Calculated properties

At the harmonic transition-state theory on rev-vdW-DF2 level, the reaction Ir(Me-amd)(CO)2* → Ir(CO)2* + Me-amd* on Ir(111) precovered with 7.4 O per nm² (1.61 nm² cell, Me-amd: N,N'-dimethylacetamidinate) (remark: this method missed its lab check on clean surfaces' barriers; DFT didn't follow the whole path; may be too fast, as any rise to the separated fragments isn't counted) shows a lg(k<sub>fwd</sub>/s⁻¹) at 200 °C of 3.7, a lg(k<sub>fwd</sub>/s⁻¹) at 300 °C of 5.5, a lg(k<sub>fwd</sub>/s⁻¹) at 400 °C of 6.8 and a log10(s<sub>r</sub>) at 300 °C, with s<sub>r</sub> the reactive sticking coefficient without blocking by the layer of 0.0.
According to harmonic transition-state theory on optB88-vdW//rev-vdW-DF2, the dissociation of adsorbed SiH<sub>4</sub> into SiH<sub>3</sub>* and H* on Rh(111) bearing 1.3 hexafluoroacetylacetonate per nm² (1.57 nm² cell, hfac: hexafluoroacetylacetonate) (remark: the same calculation in rev-vdW-DF2 missed its lab check on clean surfaces' barriers; an adsorbed state may be short-lived; only a state on top of the layer, and a chemisorbed one may have been missed; it may split as it lands; no saddle, as the path falls straight to the products; further bonds break past the saddle) has a lg(k<sub>fwd</sub>/s⁻¹) at 200 °C of 12.7, a lg(k<sub>fwd</sub>/s⁻¹) at 300 °C of 12.7 and a lg(k<sub>fwd</sub>/s⁻¹) at 400 °C of 12.7.
According to harmonic transition-state theory on r²SCAN+rVV10//rev-vdW-DF2, the reaction Sc(cyclo[C(CH2)CHCHCHCH])(MeCp)* → Sc(MeCp)* + cyclo[C(CH2)CHCHCHCH]* on Sc/Si-terminated ScSi(010) (axes c < a < b) (remark: the same calculation in rev-vdW-DF2 missed its lab check on barriers; DFT didn't follow the whole path) has a lg(k<sub>fwd</sub>/s⁻¹) at 200 °C of -3.7, a lg(k<sub>fwd</sub>/s⁻¹) at 300 °C of -0.6, a lg(k<sub>fwd</sub>/s⁻¹) at 400 °C of 1.6 and a log10 of the reverse rate coefficient in s⁻¹ per surface site at 300 °C, for unit coverages of the reacting species of 5.0.
According to harmonic transition-state theory on r²SCAN+rVV10//rev-vdW-DF2, SiCl<sub>3</sub>CH<sub>3</sub>* → CH<sub>3</sub>* + SiCl<sub>3</sub>* on Co(0001) (remark: the same calculation in rev-vdW-DF2 missed its lab check on barriers; the path may rise further; only an estimate, as no saddle converged; further bonds break past the saddle) has a lg(k<sub>fwd</sub>/s⁻¹) at 200 °C of 1.3, a lg(k<sub>fwd</sub>/s⁻¹) at 300 °C of 3.0, a lg(k<sub>fwd</sub>/s⁻¹) at 400 °C of 4.2, a log10 of the reverse rate coefficient in s⁻¹ per surface site at 300 °C, for unit coverages of the reacting species of -4.1 and a log10 γ at 300 °C, γ = reaction probability per gas-surface collision of -8.1.